First-principles data

HSE06 predicts that a 2D sheet of GaIn₃Te₂Se₂ in Cm, monoclinic (2-layer-thick film) (remark: doubtful) has an electron affinity of 4.18 eV. PBE gives a 2D sheet of PtSSe (remark: doubtful) an electron affinity of 4.55 eV.